Calculated properties

We ran TASK on substitutional nitrogen (N_O) near the interface in an amorphous Al<sub>2</sub>O<sub>3</sub>-on-InGa<sub>3</sub>Zn<sub>2</sub>O<sub>8</sub> stack, both layers amorphous (a-InGa<sub>3</sub>Zn<sub>2</sub>O<sub>8</sub> side, 0.2 Å from interface 1, local coordination 1 Al + 1 Ga + 1 Zn) (remark: one site in one model; a metastable level in HSE06; the glass itself may hold the carrier; not converged with the cell's size; the same calculation in HSE06 missed its lab check) and found that its thermodynamic charge-state transition energy (+1/0) measured from the valence band top of amorphous InGa<sub>3</sub>Zn<sub>2</sub>O<sub>8</sub> is 0.39 eV.